Computed values

formula	case	theory	remark	result
O-deficient site (V_O) with added S close to the a-Al2O3/a-InGaZnO4 interface	2.0 Å into the amorphous Al2O3 from interface 1	TASK	one site in one model; a metastable level in HSE06; the same calculation in HSE06 missed its lab check	(+2/+1) charge transition level above the VBM of amorphous InGaZnO4 1.83 eV; (+1/0) charge transition level above the VBM of amorphous InGaZnO4 0.44 eV
interstitial O near the a-SiO2/a-InGaZnO4 interface	3.2 Å into the amorphous InGaZnO4 from interface 2, bonded to 2 In + 1 O at charge +1, bonded to 3 In + 1 Zn at charge -2	HISS	one site in one model; one charge is only metastable; the glass itself may hold the carrier; includes a wider rearrangement of the stack; the same calculation in HSE06 missed its lab check	(0/-1) charge transition level above the VBM of amorphous InGaZnO4 3.73 eV